Simulation summary

[WC] cadmium indium selenide (CdIn₂Se₄) (I422): calculated band gap = 0.00 eV [lab value: CdIn2Se4 (phase not stated): band gap 1.55 eV (298 K)]
[r2SCAN] HfRuRhAl (F4̄3m): volume = 15.1 Å³/atom
[PBEsol+DMFT] CoPd3 (P4/mmm): largest lasting moment of a d shell in the paramagnet = 1.873 μB, largest instantaneous moment of a d shell = 2.010 μB
[MS-B86bl] BaCa₄Cd (P4/mmm): volume = 43.0 Å³/atom
[SevenNet-l3i5 (machine-learned potential)] CaMg₃Rh₄N₄ (I4/mmm): volume = 13.3 Å³/atom
[WC] PtAg3 (Pm-3m), -1% uniaxial strain along [001]: density of states within about 0.2 eV of the Fermi level = 0.332 states/eV per atom, mean Fermi velocity = 8.612 10⁵ m/s, energy relative to the unstrained cell = 0.147 meV/atom, uniaxial stress, positive in tension = -0.510 GPa
[vdW-DF-cx] CuPtF₆ (R3̄): density of states within about 0.2 eV of the Fermi level = 0.680 states/eV per atom, spin polarisation near the Fermi level = -99.88 %, largest spin moment on one atom = 0.662 μB
[vdW-DF3-opt2] NbMo3S2Se6 (P3m1): density of states within about 0.4 eV of the Fermi level = 0.228 states/eV per atom
[HSE06] In₃AlN₂Sb₂ (Cm) (remark: doubtful: it includes the strain energy of another functional's geometry): formation energy = 0.11 eV/atom
[PET-OMat-S (machine-learned potential)] CdZn₇S₅Se₃ (P3m1) (remark: without LO-TO splitting): highest zone-center phonon = 324 cm-1
[LDA] Cd₄HgSSe₄ (R3m): calculated band gap = 0.15 eV
[PET-OMAD-S (machine-learned potential)] CuAsN2 (I-42d): elastic constant C44 = 80.83 GPa, Poisson's ratio (Hill average) = 0.326, longitudinal speed of sound in a polycrystal = 6.306 km/s, transverse speed of sound in a polycrystal = 3.203 km/s, elastic Debye temperature = 478.0 K